HfSSe3Ti (P3m1) (+0.75% uniaxial strain along [11-20]) was studied in PBE+D3(BJ), where its mean atomic volume equals 21.9 Å^3/atom. Within PBEsol, AlGaO6Sc2 (P-6m2) is found to have a harmonic average of the effective mass of holes over crystal directions of 1.119 m₀. Mo2ReS8Ti (Imm2) (+0.5% uniaxial strain along [100]) was studied in GFN1-xTB (tight binding) (remark: doubtful: it relaxed to a cell whose proportions differ from the given one's by over 8%), where its density of states N(E) averaged over approximately EF ± 0.4 eV equals 0.282 states/eV per atom, its strain energy equals 0.160 meV atom⁻¹ and its uniaxial stress (tension positive) equals 0.597 GPa. C3Ga3Sc (P-6m2) was studied in PET-OMat-S (machine-learned potential), where its lowest zone-center optical phonon frequency (negative if imaginary) equals 52.05 cm⁻¹. O5SiW (I4mm) was studied in HSE03, where its calculated min. direct gap equals 2.811 eV. Within r2SCAN, C2SiTi (P3m1) is found to have a harmonic average of the effective mass of holes over crystal directions of 0.652 m₀. S3Sb2Sc2Te3 (Cm) was studied in PET-OMat-S+D3(BJ) (machine-learned potential), where its mean atomic volume equals 26.6 Å^3/atom. Within PET-MAD-S 1.6 (machine-learned potential), Hf3N8Si3 (R-3m) is found to have a lowest zone-center optical phonon frequency (negative if imaginary) of -80.21 cm⁻¹. Within rVV10, Se4SnV (P2/m) (-3% uniaxial strain along [010]) is found to have a mean atomic volume of 23.9 Å^3/atom. cubic F6InKRb2 was studied in PBE0@PBE, where its calculated VBM–CBM gap equals 8.30 eV. An atomically thin sheet of GaS (gallium(II) sulfide) (on the lattice of GaSe) was studied in PBEsol, where its ionisation energy equals 6.02 eV. Within AM05, PtCuAl3 (P3m1) (+1% biaxial strain in the (0001) plane) is found to have a mean atomic volume of 15.6 Å^3/atom. Within PBE, AlInSb2 (P-4m2) is found to have a mean atomic volume of 33.5 Å^3/atom. Within PBEsol, AlGaO3 (Cm) is found to have a ΔEf of -2.53 eV/atom. Within r²SCAN+D3(BJ), S2Se2TaW (P3m1) (-0.5% biaxial strain in the (0001) plane) is found to have a cell parameter a of 3.290 angstrom, a c of 25.36 angstrom, a theoretical density of 8.197 g/cm^3, an average distance from each atom to its closest neighbor of 2.485 angstrom, a shortest center-to-vertex distance in the Se coordination polyhedron of 2.536 angstrom and a maximum first-shell bond length around selenium of 2.572 angstrom. Within PET-OMat-S (machine-learned potential), Hf2Si4CGe5 (P3m1) is found to have a lowest zone-center optical phonon frequency (negative if imaginary) of 14.92 cm⁻¹. CuO2Sn (P4mm) was studied in LDA (remark: doubtful: it includes the strain energy of another functional's geometry), where its ΔEf equals -1.02 eV/atom. Within LDA, CGe7Si8 (C2) (+1.5% biaxial strain in the (001) plane, other dimensions held) is found to have a calculated min. direct gap of 0.461 eV. Within WC, ScCoO3 (P4mm) (at 3 GPa) is found to have a total magnetic moment per atom of 0.38 μB per atom. Within PBE, Ca2PtZn (Amm2) (-0.8% uniaxial strain along [010]) is found to have a maximum first-shell bond length around zinc of 2.581 angstrom and a mean transverse normal strain of 0.247 %. Within MACE-MPA-0 (machine-learned potential), Ca2Cl7Na3 (I4/mmm) is found to have a ΔEf of -2.08 eV/atom. Within r²SCAN+rVV10, B2InN2Sb (P3m1) is found to have a density of states N(E) averaged over approximately EF ± 0.2 eV of 0.122 states/eV per atom. Within rSCAN, NaLiTa2O6 (Cmmm) is found to have a mean atomic volume of 11.6 Å^3/atom. Ga3P2Sb (Imm2) was studied in PBE+D3(BJ), where its mean atomic volume equals 23.0 Å^3/atom.